A C atom (bonded to 3 H and N; one of 4 alike) of intact adsorbed SiMe2(NMe2)2 on dried amorphous SiO2, with strained, exposed Si and 1.4 free OH per nm² (coverage 0.69 per nm²) was studied in HSE06 ΔSCF on r²SCAN+rVV10 geometries (remark: not checked against measurements; one small patch, and a learned potential made the glass; the surface is metastable, as it has a lower form), where its carbon 1s core-level shift (CLS) vs. the C atom with 3 H and one N as nearest neighbours in the free SiMe2(NMe2)2 molecule equals 0.89 eV.
Within r2SCAN, an O atom (neighbours Zn at 1.92 Å (which has 4 O), Zn at 2.00 Å (4 O), In at 2.21 Å (5 O), In at 2.23 Å (6 O)) in amorphous InGaZnO4 of low density (5.24 g/cm³) (defect-free, quenched sample 5) (remark: not checked against measurements; a learned potential made the glass) is found to have an initial-state O 1s binding energy relative to the average for oxygen in the defect-free film of -0.37 eV.